barium metatantalate (BaTa$_2$O$_6$) (#12) / SevenNet-l3i5 (machine-learned potential) / formation energy: -3.0 eV/atom
Ti3SnO8 (Immm) / HSE12s (remark: doubtful: the cell and its end members may not have kept one structure) / energy of mixing from SnO2 and TiO2 in the P42/mnm structure: 26.09 meV/atom
Sc$_2$PBi (#194), at a pressure of 1.5 GPa / HISS / lowest optical phonon at the zone centre (negative if imaginary): 63.69 cm⁻¹
ZrVI$_6$ (#162), at a pressure of 2 GPa / PBEsol0 (remark: not the ground state) / net magnetic moment: 0.4 μB/atom
hexagonal tricobalt nitride, (11$\bar{2}$0) in-plane biaxial strain of -1.5% / PBEsol / lattice constant a: 4.433 Å / lattice constant c: 4.209 Å / density: 8.716 g/cm³ / mean distance to the nearest neighbour: 1.834 Å / shortest distance from N to its first shell of neighbours: 1.834 Å / longest distance from N to its first shell of neighbours: 1.850 Å; vs experiment: unstrained Co3N (hexagonal close-packed): density 7.92 g/cm³
Cd$_2$HgZn$_2$Te$_5$ (#160) / Stillinger-Weber (force field) / elastic constant C44: 15.32 GPa / Poisson's ratio (Hill average): 0.324 / longitudinal speed of sound in a polycrystal: 3.394 km/s / transverse speed of sound in a polycrystal: 1.733 km/s / elastic Debye temperature: 183.0 K
Li2La4Pd3Pt3 (I4/mmm) / r²SCAN / formation energy: -0.8 eV/atom
LaPt$_3$Al$_2$ (#191), +2.25% shear deformation between [0001] and [11$\bar{2}$0] / PET-OMAD-S (machine-learned potential) (remark: without LO-TO splitting) / highest zone-center phonon frequency: 369 cm-1